DFT results

Crystal, Symmetry, Case, Functional, Remark, Result, measured
TiPd2, No. 139, "substitutional Sb on the Pd site (Sb_Pd), 1 in every 18 substituted", r²SCAN, -, length of lattice vector a 3.285 Å; c-axis lattice parameter 8.598 Å; mean dopant-site bond length (CN = 14) 2.945 Å; ΔV_atom/V_atom 1.554 %, -
CrAl2, No. 141, "(001) face, thickness t = 17.3 Å", HISS, -, net magnetization 1.20 μ_B/atom, -
α-LiMgN, No. 216, "(110) face, thickness t = 8.8 Å", TASK, -, CBM depth below vacuum 1.10 eV, -
ramsdellite TiO2, Pnma, "Sb substituting for Ti, 25% Sb", DFT-LDA, -, calculated largest Eg near the Fermi energy 2.449 eV; calculated E_LUMO − E_HOMO 0.000 eV, undoped TiO2 (phase not stated): band gap 3.2 eV
CdHg6ZnSe8, P-42m, "neutral Hg-on-Se antisite (next to 3 Hg and 1 Zn), 32-atom cell, from the pure elements", r²SCAN, -, energy of formation 1.75 eV, -
In2S2Se, No. 166, "nanosheet, 2-layer", rVV10, "doubtful: the cells may differ in a second way, such as a distortion that only some of them made, so their differences needn't come from the stated change", CBM depth below vacuum 5.73 eV, -
GaAlN2, Pna21, "(010) surface, 15.7 Å film", DFT-LDA, -, IP 6.19 eV, -
MnFe3CoPd2Ni, C2/m, -, HISS, -, net magnetization 2.14 μ_B/atom, -
alpha-PbO2, -, "substitutional Lu on the Pb site (Lu_Pb), 1 in every 16 substituted", SOGGA, -, calculated E_LUMO − E_HOMO 0.000 eV, -
half-Heusler MgPdSb, -, "(110) face, thickness t = 19.9 Å", rMGGAC, -, work function Φ 4.42 eV, -
Mg2ZnCdS3Se, P4/mmm, -, HSEsol, -, electronic DOS in a window of about ±0.4 eV centered on the Fermi energy 0.029 states/eV per atom, -
CaS2C2O6F6, No. 148, "nanosheet, 1 monolayer", DFT-LDA, doubtful, hole eff. mass (directional harmonic avg.) 2.401 m_0, -
Al2NP, No. 156, "neutral N monovacancy (V_N) (site 2 of 2), 32-atom host supercell", r²SCAN, doubtful, total spin magnetic moment of the cell 1 Bohr magnetons, -
LiFeO3, No. 148, "substitutional Mn on the Fe site (Mn_Fe), 1 in every 8 substituted", r²SCAN, doubtful: two programs disagree under PBEsol, substitution energy -1.06 eV, -
K2LiScCl6, No. 87, "(100) face, thickness t = 10.3 Å", r2SCAN+rVV10, -, calculated Eg 3.56 eV, -
SrMgZnAuGa2, No. 12, -, MACE-MPA-0 (machine-learned potential), -, bulk modulus 52 GPa, -